Computed values

| formula | system | theory | remark | result |
|---|---|---|---|---|
| ZrO2:Ce (Pca2₁, Ce on 6.25% of cation sites) | biaxially strained (0%) (001) film, single Zr30Ce2O64 SQS, coherent polarization reversal, O-crossing path through Pbcm (cation planes traversed) | r2SCAN+rVV10 | not checked against measurements | switching barrier Eb 132.0 meV per formula unit; ΔE between final and initial polarization states, E_final − E_initial, with dopants kept on their original sites -0.1 meV per formula unit; c-axis spontaneous polarization, half the polarization change on switching 68.3 μC/cm² |
| wz-Al0.75Sc0.25N with a cation-site Y concentration of 2.08% | stress-free, single Al35Sc12YN48 special quasirandom structure, lowest-barrier path found without constraints for polarization reversal in 48 formula units | HSE06 on r2SCAN+rVV10 geometries | not checked against measurements | switching barrier Eb 70.4 meV per formula unit |